- CsZr22Si16Te4 in Cmmm: DFT-r2SCAN total magnetic moment per atom 0.00 Bohr magnetons per atom
- Ni3GaAlSi4 in Imm2, (132) surface, no spin: DFT-r2SCAN surface energy σ 1.60 J/m2
- sarcopside-type trimagnesium phosphate(10-2) surface: DFT-r2SCAN surface energy σ 0.75 J/m2
- Cs3Ca2Cl7 in I4/mmm: DFT-HSE06 computed bandgap 6.62 eV